First-principles data

| crystal | system | theory | remark | E$_{seg}$ relative to a substitutional site in bulk HfO$_{2}$ (negative if bound) [eV] |
|---|---|---|---|---|
| F_O at the (100) twin boundary in monoclinic HfO$_{2}$ | substituting on the most compressed O site, charge +1, one solute atom per 1.10 nm² | r2SCAN | not checked against measurements; no finite-size charge correction | 0.49 |